| compound | symmetry | system | functional | remark | result |
|---|---|---|---|---|---|
| MgCdSn2O6 | R3 | - | PBE | - | mh* (harmonic average over directions) 2.342 mₑ |
| ScCu2InO4 | C2/m | -3% (001) biaxial strain | GLLB-SC | doubtful | mh* (harmonic average over directions) 2.584 mₑ |
| GeF2 | Pnma | - | PBEsol | - | mh* (harmonic average over directions) 2.855 mₑ |
| InAl2F9 | P4/mmm | external pressure of 3 GPa | PBEsol | - | mh* (harmonic average over directions) 2.752 mₑ |
| SnZrS4 | P-3m1 | - | PBE+D3(BJ) | - | mh* (harmonic average over directions) 0.690 mₑ |
| ordered Mg0.25Zn0.75O | P3m1 | external pressure of 9 GPa | PBEsol | - | mh* (harmonic average over directions) 0.730 mₑ |
| ordered Ga0.8Al0.2As | Cm | - | PBE | - | mh* (harmonic average over directions) 0.076 mₑ |
| Ga2Al2BP5 | R3m | -3% axial strain in the [11-20] direction | PBE | - | mh* (harmonic average over directions) 0.290 mₑ; E_strained − E_unstrained 7.396 meV per atom; σ_uniaxial (tensile > 0) -4.185 GPa |
| Hf2TiS6 | C2/m | -1% (001) biaxial strain | r²SCAN+D3(BJ) | - | mh* (harmonic average over directions) 0.325 mₑ; E_strained − E_unstrained 2.691 meV per atom; mean in-plane stress σ∥ (positive = tensile) -1.898 GPa |
| ordered Hf0.4Zr0.6O2 | R-3m | [0001] axis strained by -3%, remaining dimensions unchanged | PBE | - | mh* (harmonic average over directions) 0.715 mₑ; E_strained − E_unstrained 11.39 meV per atom; σ_uniaxial (tensile > 0) -10.80 GPa |
| cotunnite-type BaH2 | - | - | PBEsol+D3(BJ) | - | mh* (harmonic average over directions) 1.066 mₑ |
| Ba3SnS5 | I4/mcm | +2% biaxial strain in the (001) plane | PBEsol | - | mh* (harmonic average over directions) 0.718 mₑ; E_strained − E_unstrained 3.328 meV per atom; mean in-plane stress σ∥ (positive = tensile) 0.965 GPa |
| W2MoO9 | Cmmm | under biaxial strain of +1.6% in the (001) plane, other dimensions fixed | PBEsol | doubtful: the gap is so narrow that the bands may be inverted | mh* (harmonic average over directions) 1.869 mₑ |
| Ba2BiTaO6 | R-3 | - | PBE | doubtful | mh* (harmonic average over directions) 0.429 mₑ |
| Al2O3 | Pna21 | +1.2% biaxial strain in the (010) plane | PBE | doubtful | mh* (harmonic average over directions) 2.882 mₑ |
| SnWO5 | Pc | - | PBE | doubtful | mh* (harmonic average over directions) 2.463 mₑ |